Simulation summary

formula	symmetry	theory	average volume per atom [Å3/atom]
Y2MnRh4B4	Fmmm	r2SCAN	13